HSE06+D3 gives C16H11N3 in P-1 (at 1 GPa) a calculated minimum direct band gap of 2.527 eV.
HSE predicts that rhombohedral Ba3W2O9 in R-3m, No. 166 has a lattice parameter along the a axis of 5.730 angstrom, a unit-cell edge length c of 20.95 angstrom, a ρ_calc of 7.723 g/cm3 and a mean nearest-neighbor separation of 2.090 angstrom.
GGA-PBEsol predicts that orthorhombic CoPt2Cu3 in Pmmm, No. 47 has an atomic volume of 12.6 Å³/atom.
TASK gives Cu7Ag in P-6m2 (-1.5% biaxial strain in the (10-10) plane) a D(E) averaged from about 0.2 eV below to about 0.2 eV above EF of 0.295 states/eV per atom.